## K2TaNbO6 in Imm2
GGA-PBEsol results
remark: doubtful: the cell and its end members may not have kept one structure
alloy formation enthalpy from the Amm2 parent compounds KNbO3 and KTaO3: 2.307 meV atom⁻¹